DFT-r2SCAN run on Dy5Pd2Al (I4/mcm) finished: ΔH_f = -0.61 eV atom⁻¹
r2SCAN+D4 run on thorium nitride iodide (R-3m) finished: ΔH_f = -1.97 eV atom⁻¹
DFT-r2SCAN run on Mg2NiSi (P63/mmc) finished: ΔH_f = -0.16 eV atom⁻¹
DFT-PBE run on CaTh2N3 (P-3m1) finished: ΔH_f = -1.42 eV atom⁻¹
DFT-r2SCAN run on SrPdCl4 (I4/mcm) finished: ΔH_f = -1.73 eV atom⁻¹
DFT-r2SCAN run on HoPdCu4 (F-43m) finished: ΔH_f = -0.38 eV atom⁻¹
DFT-r2SCAN run on ferruccite (NaBF4) (Cmcm) finished: ΔH_f = -3.18 eV atom⁻¹ [experimental value: formation enthalpy = -1844.7 kJ/mol (298 K)]
DFT-r2SCAN run on Zn3H4Te3 (R-3c) finished: ΔH_f = -0.24 eV atom⁻¹
DFT-r2SCAN run on NaScMo2O8 (C2/c) finished: ΔH_f = -2.54 eV atom⁻¹
r2SCAN+rVV10 run on PtPbBi (P213) finished: ΔH_f = -0.19 eV atom⁻¹
DFT-r2SCAN run on Zr4Al3 (P6/mmm) finished: ΔH_f = -0.51 eV atom⁻¹
DFT-r2SCAN run on Ba3NiCu2 (Cmcm) finished: ΔH_f = 0.04 eV atom⁻¹
DFT-r2SCAN run on BaLuPt2 (Pmmn) finished: ΔH_f = -1.05 eV atom⁻¹
DFT-r2SCAN run on Zn2Th5As2N6 (R-3m) finished: ΔH_f = -1.49 eV atom⁻¹
DFT-r2SCAN run on NbVIn2C (R3m) finished: ΔH_f = -0.36 eV atom⁻¹
r2SCAN+rVV10 run on MgInBr3 (Pnma) finished: ΔH_f = -1.32 eV atom⁻¹
r2SCAN+rVV10 run on Cs3ScICl5 (C2/c) finished: ΔH_f = -2.35 eV atom⁻¹
r2SCAN+rVV10 run on LiPtBi (P4/nmm) finished: ΔH_f = -0.43 eV atom⁻¹
DFT-r2SCAN run on Zn2SnF6 (P-31m) finished: ΔH_f = -2.48 eV atom⁻¹
DFT-r2SCAN run on W7B2 (Cmmm) finished: ΔH_f = -0.16 eV atom⁻¹
DFT-r2SCAN run on calcium acid pyrophosphate (C2/c) finished: ΔH_f = -2.33 eV atom⁻¹
DFT-r2SCAN run on CsRb2TlV2O6F2 (P-3m1) finished: ΔH_f = -2.49 eV atom⁻¹
r2SCAN+rVV10 run on Ta7Mo2Pb (P4/nmm) finished: ΔH_f = -0.02 eV atom⁻¹
DFT-r2SCAN run on rhenium disilicide (P4/mmm) finished: ΔH_f = -0.13 eV atom⁻¹ [experimental value: ReSi2 (phase not stated): formation enthalpy = -90.3 kJ/mol, or -0.312 eV/atom (298 K)]
DFT-r2SCAN run on Pd3Bi2Se2 (C2/m) finished: ΔH_f = -0.38 eV atom⁻¹
r2SCAN+rVV10 run on KAgCa2Cl6 (Cmcm) finished: ΔH_f = -2.27 eV atom⁻¹
DFT-r2SCAN run on antimony oxychloride (P21/c) finished: ΔH_f = -1.26 eV atom⁻¹ [experimental value: SbOCl (monoclinic, P21/c): formation enthalpy = -374 kJ/mol]
r2SCAN+rVV10 run on RbCu2I3 (Cmcm) finished: ΔH_f = -0.69 eV atom⁻¹
r2SCAN+rVV10 run on hexagonal antiperovskite Ba3SbN finished: ΔH_f = -1.13 eV atom⁻¹
r2SCAN+rVV10 run on barium disilicate (Pmn21) finished: ΔH_f = -3.21 eV atom⁻¹ [experimental value: BaSi2O5 (Pnma): formation enthalpy = -2553.1 kJ/mol (298 K)]
DFT-r2SCAN run on Pd3Te2 (Cmcm) finished: ΔH_f = -0.34 eV atom⁻¹
HSE06+D3 run on Cu2ZnGeO4 (P2/c) finished: ΔH_f = -1.21 eV atom⁻¹